* TaTe8W (space group P422): DFT (PBE) formation energy from the elements -0.09 eV per atom